Task: estimate the PBE+D3(BJ) result for Al₂AsO₈P (P222).
Answer: hole mass (harmonic mean over directions) 4.591 m_e

Task: estimate the DFT (PBEsol) result for SSe₂Zn₃ (I4̄m2) (-3% strain along [001], no Poisson relaxation).
Answer: energy relative to the unstrained cell 6.217 meV/atom and uniaxial stress, positive in tension -2.936 GPa

Q: What does DFT (PBEsol) give for Li2InPTe (P4/mmm)?
A: The density of states within about 0.2 eV of the Fermi level is 0.253 states/eV per atom, the shear modulus (Hill average) is 20.09 GPa, the Young's modulus (Hill average) is 51.90 GPa, the elastic constant C11 is 93.41 GPa, the elastic constant C12 is 64.88 GPa and the elastic constant C13 is 7.58 GPa.

Task: estimate the AM05 result for Fe₃MnNi₄ (P2/m) ((001) biaxial strain, ε = -0.75%).
Answer: net moment 1.4 μB per atom